Ga-P bond breaking by H3PO4(aq) in GaP modeled as a Ga(OH)2(H2O)-PH2 cluster (explicit solvation +1 H₂O, etchant 1 mol·L⁻¹, initial binding of the incoming group at the metal) was studied in LC-ωPBE-D3(BJ)/SMD//B3LYP-D4 (remark: this method missed its lab check; includes the metal's uptake of water; the metal may hold too few waters), where its G(reactant complex) − G(separated reactants) at 25 °C equals -32.3 kJ/mol, its free energy of the Ga–O bond-forming transition state TS1 relative to the isolated reactants at 25 °C equals 3.9 kJ/mol, its G(first intermediate) − G(separated reactants) at 25 °C (intermediate with the bond intact and a new non-water group on the metal) equals -39.7 kJ/mol, its free energy at 25 °C of the second activated complex (2 hydrogen transfers) relative to the sum of the individual reactant free energies equals 7.1 kJ/mol, its G(INT2) − G(separated reactants) at 25 °C (bond intact, new non-aqua ligand on the metal) equals -39.9 kJ/mol and its relative free energy of the product complex (PC) at 25 °C, with the sum of the isolated reactants set to zero equals -44.7 kJ/mol.

Within HSE06 ΔSCF on r²SCAN+rVV10 geometries, a Cl atom (bonded to Al; one of 3 alike) of intact adsorbed AlCl3 on non-crystalline Si3N4 with 4.3 F and 4.3 NH terminations per nm² (surface coverage 0.86 nm⁻²) (remark: its lab check passed, but had no case like this; one small patch, and a learned potential made the glass; the surface is metastable, as it has a lower form) is found to have a BE(Cl 2p3/2) relative to E_vac of the surface prior to adsorption (single-line experimental calibration) of 203.68 eV.

Within r2SCAN, an In atom (bonded to 5 O; 3.52 Å from the defect) at an O vacancy (charge +2; the missing O was bonded to 3 In and 1 Ga; nearest metals In at 2.4 Å, In at 2.4 Å, Ga at 2.5 Å, In at 2.6 Å and Ga at 3.1 Å) in amorphous In-Ga-O with In:Ga = 1:1 (remark: such values missed their lab check, which had only other elements; a learned potential made the glass; includes a lasting rearrangement of the glass) is found to have a quadrupole coupling constant C_Q of ¹¹⁵In of -199 MHz and an electric-field-gradient (EFG) asymmetry η of 0.62.

Within r²SCAN+rVV10//rev-vdW-DF2, Si2Cl6* → SiCl2SiCl3* + Cl* on δ-Ni2Si(100) (axes b < a < c), Ni termination, 22.9 Ni per nm² precoverage (in-plane cell area 1.05 nm²) (remark: the same calculation in rev-vdW-DF2 missed its lab check on clean surfaces' barriers; may include the slab's own magnetism; the saddle is mainly another motion than the bond's breaking) is found to have an activation energy (E_a) relative to the adsorbed reactant state of 0.06 eV and a transition-state energy relative to the gas-phase reactant of -1.48 eV.

diamond(100)-(2×1), with one H on each dimer atom, after replacing 1.0 H per nm² by F (surface area of 1.01 nm² per cell) was studied in r²SCAN+rVV10, where its initial-state mean Bader charge of the surface carbon atoms that go on to bond 1 added F equals 0.01 e, its mean net atomic charge (Bader) after modification, surface C with 1 added F neighbors equals 0.53 e, its mean d(C–C) of intact back bonds, pre-modification, surface C receiving 1 added F equals 1.566 Å and its mean C–C back-bond length after modification, intact back bonds of surface C bonded to 1 added F equals 1.558 Å.

An In atom (bonded to 5 O; 3.08 Å from the defect) at an O vacancy holding one H (charge -1; as H on metal; the missing O was bonded to 2 In and 2 Ga; nearest metals Ga at 1.8 Å, In at 2.4 Å, Ga at 2.5 Å, In at 3.1 Å and In at 3.3 Å) in amorphous In-Ga-Zn oxide (In:Ga:Zn = 2:3:1) was studied in HSE06 on r²SCAN geometries (remark: such values missed their lab check, which had only other elements; a learned potential made the glass; it may ionize in a larger cell; metals trap two of the electrons, and in HSE06 such forms are almost never as stable as charge +1), where its quadrupole coupling constant C_Q of ¹¹⁵In equals 344 MHz.

Within CCSD(T)//ωB97X-D3(BJ), the protonolysis reaction Ga(CH3)3(g) + PH3(g) → Ga(CH3)2(PH2)(g) + CH4(g) is found to have a Δ_rH(298 K) of -59.0 kJ/mol.

K migration by the vacancy mechanism in NiSi2 (Fm-3m) (on Si's site, paired with a vacancy of Si) was studied in r2SCAN (remark: not checked against measurements; activation energies built on it missed their lab check), where its migration energy for three-dimensional diffusion equals 2.44 eV and its highest saddle-point energy for solute jumps, relative to the most stable solute–vacancy pair equals 2.44 eV.

Within HSE06, the Y-Sn pair (Y_Hf–Sn_Hf) in baddeleyite-type hafnia (charge +1, spin 1, about C1 symmetry, nucleus: O with 1 Sn at 2.01 Å, 1 Hf at 2.10 Å, 1 O at 2.25 Å and 1 Y at 2.38 Å, 3.02 Å from the atom with the most spin) is found to have a ¹⁷O isotropic hyperfine coupling constant of -20.8 MHz, an anisotropic ¹⁷O hyperfine coupling constant b (A∥ = a + 2b) of -27.6 MHz, a ¹⁷O NQCC of 6.18 MHz, an EFG asymmetry (V_xx − V_yy)/V_zz of 0.74, a Voronoi spin population of the atom of 0.347 electrons and an integrated s spin density inside the atomic PAW sphere of 0.008 electrons.

Within HSE06-D3(BJ)//r²SCAN+rVV10, the reaction O-Ge(OMe)3* + Sb(SiMe3)3 → O-Ge(OMe)2(Sb(SiMe3)2)* + SiMe3(OMe) (ligand swap with a co-reactant; following O-H* + Ge(OMe)4 → O-Ge(OMe)3* + MeOH; the grafted Ge is bonded to one O of the surface) on α-cristobalite SiO2(101) surface with a single-silanol density of 4.9 nm⁻² (A = 1.63 nm² per surface cell) (remark: not checked against measurements) is found to have a binding energy before reaction (negative if bound) of -0.91 eV, a ΔE_rxn from the separated reactants to the separated products of -1.41 eV, an E_rxn at the most stable site found (separated products vs. separated reactants) of -1.57 eV, a reaction energy from separated reactants to adsorbed products, before desorption of -1.85 eV and a desorption energy of the gaseous product of 0.44 eV.

Within r²SCAN ΔSCF on r²SCAN+rVV10 geometries, a surface Ti atom (bonded to 5 O, and to O of the adsorbate; 1.6 Å below the adsorbate-free surface's top heavy atom) beside intact adsorbed acetylacetone (enol) on OH-terminated anatase TiO2(001) (4.7 terminal OH nm⁻²) (surface coverage 0.78 nm⁻²) (remark: the real surface's full reconstruction is left out; less sure, as electrons probably drifted into a level that the hole pulls down; less sure for a transition metal in a compound) is found to have a Ti 2p3/2 CLS relative to the substrate component of 0.02 eV and a screening component of the substrate-referenced titanium 2p3/2 binding-energy shift of 0.11 eV.

Within r²SCAN with HSE06 band edges, a Fe atom occupying a B lattice site in monoclinic Al7BN8 (Cm) (ordered alloy) (remark: less sure for a partly filled d or f shell; the host's gap may be too narrow; this method missed its lab check) is found to have a (+1/0) thermodynamic transition level above the valence band edge of 0.73 eV, a (+1/0) thermodynamic transition level below the conduction band edge of 4.35 eV, a (0/-1) thermodynamic transition level above the valence band edge of 3.24 eV and a (0/-1) thermodynamic transition level below the conduction band edge of 1.85 eV.

Within LAK on r²SCAN geometries, an O atom (bonded to 3 In and 1 Zn; 3.41 Å from the defect) at interstitial H (charge -1; as a hydroxyl; nearest metals In at 2.3 Å, In at 2.5 Å, Zn at 2.5 Å, Zn at 2.6 Å and Zn at 2.7 Å) in In-Ga-Zn oxide (amorphous, 2:1:3 metal atomic ratio) (remark: such values missed their lab check; a learned potential made the glass; metals trap two of the electrons, and in HSE06 such forms are almost never as stable as charge +1) is found to have a ¹⁷O quadrupolar coupling constant C_Q of -1.82 MHz.

An O atom (neighbours In at 2.05 Å (which has 5 O), In at 2.15 Å (6 O), In at 2.22 Å (6 O); 2.71 Å from the defect) at interstitial H (charge -1; as H on metal; nearest metals In at 1.8 Å, Zn at 2.2 Å, In at 2.8 Å, In at 3.2 Å and In at 3.2 Å) in In-Ga-Zn oxide (amorphous, 10:1:1 metal atomic ratio) was studied in HSE06 on r²SCAN geometries (remark: such values missed their lab check; a learned potential made the glass; usually not the lowest form at this charge; includes a lasting rearrangement of the glass), where its ¹⁷O quadrupolar coupling constant C_Q equals 5.44 MHz and its electric-field-gradient (EFG) asymmetry η equals 0.82.

Within PBEsol on r²SCAN geometries, In_Ru in a-Ru50Zr50 (avg. over sites) (remark: not checked against measurements; a learned potential made the glass; sites were chosen for an easy hop of the host's atom) is found to have a barrier to jump into a neighbouring Ru vacancy of 0.82 eV.

the reaction H2O* → OH* + H* on Ru(0001) precovered with 2.5 acac per nm² (1.59 nm² cell, acac: acetylacetonate) was studied in RPBE//rev-vdW-DF2 (remark: not checked against measurements), where its reaction energy with each species adsorbed separately equals -0.35 eV.